{"compound": "cubic CdTe", "system": "Mn_Cd center", "method": "r2SCAN+rVV10", "Q_Bader(Mn), q = 0 [e]": 0.99}